We ran mBEEF on a neutral N interstitial in TiTe (P4/nmm) (32-atom cell, Te-rich) (remark: doubtful: it includes the strain energy of another functional's geometry) and found that its defect formation enthalpy ΔHf is -0.97 eV.